At the r2SCAN+rVV10 level, Cd-doped layered hexagonal ZnO (8.33% of cation sites, layers held flat) (stress-free, one quasi-random Zn44Cd4O48 cell) (remark: not checked against measurements) shows an a-axis lattice parameter of 3.445 Å and a c-axis lattice constant of 4.482 Å.